Computed values

Formula & Space group & System & Method & Remark & Result \\
\hline
monoclinic Sn$_{3}$TiS$_{4}$Te$_{4}$ & C2/m & - & DFT-r2SCAN & - & lattice constant a 12.87 Å; lattice constant b 8.657 Å; lattice constant c 7.231 Å \\
cubic MnWVTi & F$\bar{4}$3m & (1 1 0) face, film thickness 10.6 Å & OFR2 & - & density of states within about 0.2 eV of the Fermi level 1.222 states/eV per atom \\
tetragonal Al$_{3}$Zr$_{2}$ & P4/m & (1 1 0) face, film thickness 18.7 Å & DFT-HSE06 & doubtful: it includes the strain energy of another functional's geometry & surface energy 2.26 J/m2 \\
tetragonal FeCoScGe$_{2}$ & I$\bar{4}$m2 & - & HISS & - & density of states within about 0.4 eV of the Fermi level 0.284 states/eV per atom \\
orthorhombic ZnCa$_{2}$O$_{3}$ & Immm & (1 0 0) face, film thickness 9.7 Å & vdW-DF3-opt2 & doubtful: it includes the strain energy of another functional's geometry & surface energy 1.55 J/m2 \\
Mg2Cd2STe3 & Cm & (010) surface, 4.4 Å film & HISS & doubtful: it includes the strain energy of another functional's geometry & surface energy 0.29 J/m2 \\
monoclinic SnZnSi$_{2}$O$_{7}$ & C2/c & substitutional cadmium impurity at the zinc site, on 1 of 4 sublattice sites & evGW@r2SCAN & - & computed widest gap near the Fermi level 6.162 eV; computed gap between filled and empty levels 6.162 eV \\
PtPdNi6 & P4/mmm & Mn substituting for Pd, 1 in 4 & r2SCAN+rVV10 & doubtful: it includes the strain energy of another functional's geometry & substitution energy -0.87 eV \\
MnN & I4/mmm & B substituting for N, 1 in 16 & sX-LDA & - & largest spin moment on one atom 4.178 μB \\
tetragonal Al$_{4}$AgNi$_{2}$Co & P4/mmm & neutral nickel vacancy defect, 32-atom cell, μ$_{i}$ = μ$_{i}$(pure element) & MACE-MPA-0 (machine-learned potential) & - & formation energy 1.33 eV \\
Fr2Cs2CuBr3 & Cmmm & - & MS1 & - & energy of mixing from Fr4CuBr3 and Cs4CuBr3 in the Cmmm structure -0.776 meV/atom \\
monoclinic Ag$_{8}$AuPt$_{2}$ & C2/m & (0 0 1) face, film thickness 6.1 Å & DFT-PBEsol & - & surface energy 1.62 J/m2 \\
hexagonal Ni$_{4}$CeB & P6/mmm & neutral nickel vacancy defect (6-fold site), 36-atom cell, μ$_{i}$ = μ$_{i}$(pure element) & r2SCAN+rVV10 & doubtful: it includes the strain energy of another functional's geometry & formation energy 1.34 eV \\
tetragonal GaAl$_{2}$CuFe$_{2}$ & I4/mmm & - & DFT-PBEsol & - & volume 12.1 Å³/atom \\
tetragonal Sn$_{4}$Co & P4/nbm & - & r2SCAN+rVV10 & - & computed band gap 0.00 eV \\
monoclinic La$_{3}$NOS$_{2}$ & C2/m & (1 0 0) face, film thickness 7.8 Å & DFT-PBEsol & - & ionization energy 3.52 eV \\